Calculated properties

gamma-Ca2SiO4 (Pnma), interstitial H
functional: r2SCAN with HSE06 band edges
transition level (+1/-1) above E_v: 3.73 eV
transition level (+1/-1) below E_c: 2.20 eV